Calculated properties

Q: What does r2SCAN give for AlYO2S (space group P4mm) (-1.2% biaxial strain parallel to (001))?
A: The median energy of the optical transitions is 8.464 eV, the energy relative to the unstrained cell is 4.568 meV/atom and the mean in-plane stress, positive in tension is -4.100 GPa.

Q: What does HSE06+BSE give for K2RbFrCl4 (space group P2/m) (using the CsRbK2Cl4 cell parameters)?
A: The median energy of the optical transitions is 8.935 eV.

Q: What does mBEEF give for PbAg2GeO4 (space group I222)?
A: The median energy of the optical transitions is 5.452 eV.

Task: estimate the r2SCAN result for Ga6Ba4O12S (space group I-43m).
Answer: median energy of the optical transitions 9.123 eV

Task: estimate the rev-vdW-DF2 result for Ge2Bi2S5 (space group P-3m1).
Answer: median energy of the optical transitions 2.623 eV

Task: estimate the r2SCAN result for NaTaF6 (space group R-3m).
Answer: median energy of the optical transitions 12.19 eV

Q: What does mBJ give for trigonal Se (space group P3121) (+1.5% shear strain between [11-20] and [0001])?
A: The median energy of the optical transitions is 4.309 eV.

Task: estimate the rev-vdW-DF2 result for H8TiN2F6 (space group P-3m1) (at 3 GPa).
Answer: median energy of the optical transitions 10.76 eV

Task: estimate the r2SCAN result for MgO (space group P3m1).
Answer: median energy of the optical transitions 10.18 eV

Task: estimate the HSE06+BSE result for Ni2In-type strontium difluoride (external pressure of 12 GPa).
Answer: median energy of the optical transitions 12.84 eV

Q: What does LAK give for PbGe2SSe2 (space group Imm2) (external pressure of 6 GPa)?
A: The median energy of the optical transitions is 2.840 eV.

Q: What does HSE06+BSE give for Pb2Mg2S2TeSe (space group Pm)?
A: The median energy of the optical transitions is 3.650 eV.

Task: estimate the LAK result for CdNaF3 (space group R3c) (under uniaxial strain of +2% in the [11-20] direction).
Answer: median energy of the optical transitions 12.59 eV

Q: What does LDA give for germanium-III (-1.5% biaxial strain parallel to (100))?
A: The median energy of the optical transitions is 2.057 eV, the energy relative to the unstrained cell is 4.417 meV/atom and the mean in-plane stress, positive in tension is -2.355 GPa.

Task: estimate the AK13 result for InKFr2Cl6 (space group Fm-3m).
Answer: median energy of the optical transitions 13.26 eV

Q: What does r2SCAN give for GaSnSiN3 (space group Cc)?
A: The median energy of the optical transitions is 5.910 eV.